formula, system, functional, normal component of the SiCl₃ kinetic energy after 23.68 fs [eV], normal component of the SiCl₃ kinetic energy after 55.48 fs [eV], normal component of the SiCl₃ kinetic energy after 91.25 fs [eV], normal component of the SiCl₃ kinetic energy after 158.82 fs [eV]
Cl/Si(100) at a coverage of 10.2 nm⁻² (substrate initially bare with p(2×2) buckled dimers), "recoil ejection of SiCl3 from the surface, 3.347 eV center-of-mass recoil of SiCl₃ along the outward normal, with its Si atom 1.03 Å below the highest atom and 1 Si-Si bond to the substrate, cell area 1.18 nm², T = 0 K, one trajectory", r²SCAN molecular dynamics, 2.74, 1.64, 0.75, 0.24